Q: What does SevenNet-l3i5 (machine-learned potential) give for PbMgCs2Se3S (space group Cm)?
A: The formation energy is -0.87 eV per atom.